- orthorhombic Pt3NiTa6 (Amm2, No. 38): OFR2 (remark: doubtful: it includes the strain energy of another functional's geometry) E_mix (ref. Ta3Ni2 and Ta3Pt2, both I4/mmm) 1.427 meV/atom